[HSE06] wurtzite ZnO (space group #186), vacancy-Ga pair (VZn–GaZn), charge 0, spin 1/2, about C1 symmetry, nucleus: Zn with 4 O at 1.94 to 2.00 Å, 2.0 Å from the atom with the most spin (remark: the isotropic part lacks core polarization): ⁶⁷Zn Fermi contact parameter a = -19.0 MHz, axial component (A∥ − A_iso)/2 of the ⁶⁷Zn hyperfine tensor = -1.78 MHz
[RPBE] a single Mo adatom at a B step (with a triangular microfacet) of Ru(0001): E_step − E_terrace (adatom at the lower step edge) = -0.518 eV
[optB88-vdW//rev-vdW-DF2] MoSi2-type Ti2Zn (remark: not checked against measurements): ΔfH at T = 298 K within the harmonic approximation = -0.163 eV per atom
[ωB97M-V/SMD//B3LYP-D4 with no outer waters] [Sn(C6H4O2)(H2O)2](aq), distorted seesaw, singlet, ligand bound by 2 phenolic O; ligand, in any protonation state: catecholate: q_IAO(Sn) = 1.11 e, intrinsic atomic orbital charge on the catecholate ligand = -1.32 e, ⟨q_IAO⟩ of the H₂O ligands = 0.10 e, most positive H atomic charge (IAO) = 0.423 e